Computed values

| compound | symmetry | system | theory | result |
|---|---|---|---|---|
| CaLaSi2 | Cmcm | - | MACE-MPA-0 (machine-learned potential) | bulk modulus B 56 GPa |
| Sr4PSe2 | P21/m | C atom occupying a P lattice site, site fraction 1/4 | PBEsol | substitutional energy 4.31 eV |